First-principles data

DFT (LDA) predicts that a neutral Al-on-Ni antisite in CaNi3Al2 in P6/mmm (36-atom cell, from the pure elements) (remark: doubtful: it includes the strain energy of another functional's geometry) has a defect formation enthalpy ΔHf of 0.5 eV. rVV10 gives a neutral selenium vacancy defect in BrCrSe in P3m1 (27-atom cell, from the pure elements) a defect formation enthalpy ΔHf of 2.8 eV. MS-B86bl gives a neutral rhodium vacancy defect (site 1 of 2) in FeRh3Sc4 in I4/mmm (32-atom cell, from the pure elements) (remark: doubtful: it includes the strain energy of another functional's geometry) a defect formation enthalpy ΔHf of 3.0 eV. rVV10 gives a neutral selenium vacancy defect (site 3 of 7) in Ga3In5Se7Te in Pm (32-atom cell, from the pure elements) a defect formation enthalpy ΔHf of 2.1 eV.